DFT results

- IrAsTe (No. 198), (001) surface, thickness t = 6.2 Å: r2SCAN surface energy σ 1.04 J/m2